## fluorinated bixbyite Y2O3(111), with 3.1 bridging F per nm², C atom (in C2H3O2; bonded to 2 O and C) of reacted acetic acid (split into C2H3O2 (on Y) and H (on O)), coverage 0.52 per nm²
r²SCAN on r²SCAN+rVV10 geometries results
remark: other products may be lower
ground-state q_Bader(C): 1.64 e